Simulation summary

When W impurity in Pd2Si (dipalladium silicide) (P-62m, #189) (rich limits set by the pure elements or spontaneous vacancies, ignoring other compounds) is calculated with PBEsol on r2SCAN geometries (remark: the same calculation in r2SCAN missed its lab check), the equilibrium activation energy for diffusion by the Pd vacancy mechanism, relative to its most stable site (Pd-rich limit) is 4.15 eV and the equilibrium activation energy for diffusion by the Pd vacancy mechanism, relative to its most stable site (Si-rich limit) is 2.06 eV.